DFT results

According to PBEsol on HSE06 geometries, the complex formed by C at the N position and Ca at the Al position (CN–CaAl) in wurtzite aluminum nitride (P6₃mc, No. 186) (charge -1, spin 1/2, about C3v symmetry, nucleus: Al with 4 N at 1.90 to 1.93 Å, 2.67 Å from the atom with the most spin) has a ²⁷Al quadrupolar coupling constant of 3.86 MHz and a Voronoi spin population of the atom of 0.013 electrons.